HSE06 on r2SCAN+rVV10 geometries predicts that ML GeS (structure type: SnS) (fixed-cell homogeneous polarization reversal path at a biaxial strain of -4%) (remark: not checked against measurements; not at this method's own saddle) has a switching barrier of 461.23 meV per 4-atom cell.
HSE06 on r2SCAN+rVV10 geometries predicts that ML GeSe (structure type: SnS) (at +2% strain along the armchair axis with the other axis held, uniform polarization reversal at fixed lattice) (remark: not checked against measurements; not at this method's own saddle) has a switching barrier of 431.91 meV per 4-atom cell.
r²SCAN predicts that ML SnSe (structure type: SnS) (fixed-cell homogeneous polarization reversal path at a biaxial strain of -2%) (remark: not checked against measurements) has a switching barrier of 77.76 meV per 4-atom cell.
PBEsol gives single-layer SnS with the SnS structure (at +2% strain along the armchair axis with the other axis held, uniform polarization reversal at fixed lattice) (remark: not checked against measurements) a switching barrier of 11.45 meV per 4-atom cell.
PBEsol gives ML SnTe (structure type: SnS) (at +4% strain along the armchair axis with the other axis held, uniform polarization reversal at fixed lattice) (remark: not checked against measurements) a switching barrier of 9.24 meV per 4-atom cell.